Crystal, Space group, System, Method, Remark, Result, lab value
HfVPt2S8, P2/m, -, rev-vdW-DF2, -, density of states within about 0.4 eV of the Fermi level 0.416 states/eV per atom; spin polarisation near the Fermi level 53.14 %; largest spin moment on one atom 1.120 μB, -
Hf2RuAl3, P6_3/mmc, "ε = +3.6% along [11-20], all other strain components zero", DFT-HSE06, -, "density of states within about 0.4 eV of the Fermi level 0.539 states/eV per atom; energy relative to the unstrained cell 15.40 meV/atom; uniaxial stress, positive in tension 8.054 GPa", -
Sn3NbN, Pm-3m, -, MS0, -, formation energy 0.7 eV per atom, -
ψ-Au3In2, -, (10-10) plane strained biaxially by -0.8%, DFT-HSE06, -, calculated band gap 0.0 eV, -
NiCo5Ge3, P6_3/mcm, under 6 GPa, MS-B86bl, -, calculated band gap 0.0 eV, -
Hg2Zn4SeTe5, P3m1, -, DFT-HSE06, -, calculated band gap 0.6 eV, -
CuPtAgAl, F-43m, -, PET-OMat-S (machine-learned potential), -, lowest optical phonon at the zone centre (negative if imaginary) 126.6 cm⁻¹, -
TaMnIr2, P4/mmm, spins parallel, DFT-r2SCAN, -, largest spin moment on one atom 3.433 μB, -
Ni7Ge, P-6m2, "(0001) in-plane biaxial strain of +3.6%, no out-of-plane cell relaxation", rVV10, -, magnetic moment 0.4 μB per atom, -
WSSe, P-6m2, "P-6m2 chemical order, 7% hetero-pairs", rev-vdW-DF2, -, volume 19 Å³ per atom, -
IrAgNi2Al4, R-3m, -, DFT (LDA), -, density of states within about 0.2 eV of the Fermi level 0.328 states/eV per atom, -
IrCr2PO8, Cmmm, -, DFT-PBEsol, -, volume 9 Å³ per atom, -
Fe2Pt2Pd5, C2/m, FM state, DFT-r2SCAN, -, calculated band gap 0.0 eV, -
B20-type manganese monogermanide, -, ↑↑↓↓ spin order, DFT-PBEsol, -, lattice constant a 4.641 Å; density 8.478 g/cm³; mean distance to the nearest neighbour 2.353 Å, "MnGe (B20 (FeSi type), P213): a = 4.795 Å (X-ray powder diffraction)"
Nb2V2Si3, C2/m, -, DFT-r2SCAN, -, mean distance from the Si site to its 6 nearest neighbours 2.466 Å, -
LiYCu4, F-43m, -, MS-PBEl, -, density of states within about 0.2 eV of the Fermi level 0.638 states/eV per atom, -
CdZn3Te4, I-42m, -, DFT-r2SCAN, -, elastic constant C33 65.99 GPa; elastic constant C44 29.82 GPa; Poisson's ratio (Hill average) 0.297; longitudinal speed of sound in a polycrystal 3.677 km/s; transverse speed of sound in a polycrystal 1.975 km/s; elastic Debye temperature 211.6 K, -
Al2GaSb2As, I4mm, -, rMS-RPBEl, -, density of states within about 0.2 eV of the Fermi level 0.488 states/eV per atom, -
pyrite-type tin dioxide, Pa-3, -, DFT (LDA), doubtful: it includes the strain energy of another functional's geometry, formation energy -1.9 eV per atom, "SnO2 (tetragonal, P42/mnm): formation enthalpy -580.7 kJ/mol (298 K)"
SrMnIn3, Pm-3m, [001] axis strained uniaxially by +2%, DFT (LDA), -, volume 25 Å³ per atom, -
CsGeSbI6, P312, -, TASK, doubtful, electron effective mass 3.31 electron masses, -
trifluoroiodomethane, Cmc2_1, (010) plane strained biaxially by +0.75%, HSE06+D3, -, calculated band gap 4.8 eV, -
NbIr2Co, Amm2, -, DFT-r2SCAN, -, density 15.90 g/cm³; mean distance to the nearest neighbour 2.650 Å; lattice constant a 4.351 Å; lattice constant b 5.470 Å; lattice constant c 9.413 Å; shortest distance from Ir to another atom 2.632 Å, -
CsRbK2Sr4Bi4, I4mm, -1.6% biaxial strain in the (001) plane, DFT-PBEsol, -, electron effective mass 0.16 electron masses, -
aluminum telluride, Imm2, -, DFT-r2SCAN, doubtful, electron effective mass 0.40 electron masses, -
Ag7Ge, Fm-3m, +0.5% biaxial strain in the (001) plane, vdW-DF2, -, density of states within about 0.2 eV of the Fermi level 0.280 states/eV per atom, -
C2ClNO, P-1, at 1 GPa, rev-vdW-DF2, -, electron effective mass 2.97 electron masses, -
TiPt2S6, R-3, under 3 GPa, HSE06+D3, -, lattice constant a 5.940 Å; lattice constant c 15.76 Å; density 6.520 g/cm³; mean distance to the nearest neighbour 2.372 Å; shortest distance from S to its first shell of neighbours 2.368 Å; longest distance from S to its first shell of neighbours 2.407 Å, -
Nb4SO7, R3, -, DFT-r2SCAN, -, reflectance at 589 nm 17.81 %; refractive index at 589 nm 1.643; extinction coefficient at 589 nm 1.005; refractive index at 193 nm 2.451; extinction coefficient at 193 nm 1.438, -
CaRh2Sn7, I4/mmm, -, DFT-PBEsol, -, lowest optical phonon at the zone centre (negative if imaginary) 43.54 cm⁻¹, -
manganese(III) sulfide, R-3c, under 4.5 GPa, DFT-HSE06, -, calculated band gap 0.0 eV, -
GeSiO4, Fdd2, [001] axis strained uniaxially by +1.5%, DFT-HSE06, -, calculated band gap 6.4 eV, -